First-principles data

* K2AgRhBr6 in P-3m1: r2SCAN+rVV10 volume 30.4 Å³ per atom
* CsNaGe2Cl6 in C2/c: r2SCAN+rVV10 volume 30.1 Å³ per atom